DFT results

We ran r²SCAN on Al2AuCu3Zr2 [No. 156] and found that its bulk resistivity times mean free path along the axis where the product is largest is 20.4 ×10⁻¹⁶ Ω m².

When InZnPt2 [No. 139] is calculated with r²SCAN, the bulk resistivity times mean free path along the axis where the product is largest is 16.3 ×10⁻¹⁶ Ω m².

We ran r²SCAN on Pt5La7 [No. 12] and found that its bulk resistivity times mean free path along the axis where the product is largest is 29.7 ×10⁻¹⁶ Ω m².

When Y6Ge3TeSe2 [C2/m] is calculated with r2SCAN+rVV10, the bulk resistivity times mean free path along the axis where the product is largest is 88.9 ×10⁻¹⁶ Ω m².

When Sn2Pd3Ba [No. 191] is calculated with r²SCAN, the bulk resistivity times mean free path along the axis where the product is largest is 20.1 ×10⁻¹⁶ Ω m².

We ran r2SCAN+rVV10 on NiY4Te3 [No. 65] and found that its bulk resistivity times mean free path along the axis where the product is largest is 56.5 ×10⁻¹⁶ Ω m².

When Ir4MgCa2Ge3 [No. 115] is calculated with r²SCAN, the bulk resistivity times mean free path along the axis where the product is largest is 22.8 ×10⁻¹⁶ Ω m².

When AgCu2Br6 [C2/c] is calculated with r2SCAN+U+rVV10, the bulk resistivity times mean free path along the axis where the product is largest is 160 ×10⁻¹⁶ Ω m² and the degree of transport spin polarisation is -99 %.

When NbHfB4 [No. 191] is calculated with r²SCAN, the bulk resistivity times mean free path along the axis where the product is largest is 10.5 ×10⁻¹⁶ Ω m².

We ran r²SCAN on Ag2Cu4Y3 [No. 12] and found that its bulk resistivity times mean free path along the axis where the product is largest is 20.1 ×10⁻¹⁶ Ω m².

We ran r²SCAN on Ti3C2Sb [P63/mmc] and found that its bulk resistivity times mean free path along the axis where the product is largest is 37.1 ×10⁻¹⁶ Ω m².

When AuNdSb [No. 194] is calculated with r²SCAN, the bulk resistivity times mean free path along the axis where the product is largest is 409 ×10⁻¹⁶ Ω m².

When CdNi2Nd2 [No. 127] is calculated with r²SCAN, the bulk resistivity times mean free path along the axis where the product is largest is 20.2 ×10⁻¹⁶ Ω m².

When InAg14Mg [No. 38] is calculated with r²SCAN, the bulk resistivity times mean free path along the axis where the product is largest is 12.2 ×10⁻¹⁶ Ω m².

We ran r²SCAN on ZnZr2Ge2 [No. 12] and found that its bulk resistivity times mean free path along the axis where the product is largest is 68.7 ×10⁻¹⁶ Ω m².

We ran r²SCAN on Ba3MgIn2 [P4/mmm] and found that its bulk resistivity times mean free path along the axis where the product is largest is 29.9 ×10⁻¹⁶ Ω m².